Calculated properties

hybrid DFT (HSE06) gives N_O defect near the interface between amorphous Al<sub>2</sub>O<sub>3</sub> and the amorphous InGaZnO<sub>4</sub> beneath it (5.2 Å into the amorphous Al2O3 from interface 2, at a site bonded to 3 Al) (remark: one site in one model; a metastable level; includes a wider rearrangement of the stack; not converged with the cell's size; an unsure charge correction; this method missed its lab check; includes rebonding) a vertical level above valence band of amorphous InGaZnO4 (charge +2 to +3) of 0.00 eV, a relaxation energy after the vertical transition (charge +2 to +3) of 1.80 eV and a mass-weighted displacement ΔQ between the charge states (+3/+2) of 20.3 amu^½ Å.

hybrid DFT (HSE06) predicts that N_O defect near the interface between amorphous SiO<sub>2</sub> and the amorphous InGaZnO<sub>4</sub> beneath it (0.3 Å into the amorphous SiO2 from interface 1, at a site bonded to 1 In + 1 Si + 1 Zn) (remark: one site in one model; a metastable level; includes a wider rearrangement of the stack; not converged with the cell's size; this method missed its lab check; includes rebonding) has a vertical level above valence band of amorphous InGaZnO4 (charge +2 to +3) of -0.10 eV, a relaxation energy after the vertical transition (charge +2 to +3) of 2.12 eV and a mass-weighted displacement ΔQ between the charge states (+3/+2) of 22.1 amu^½ Å.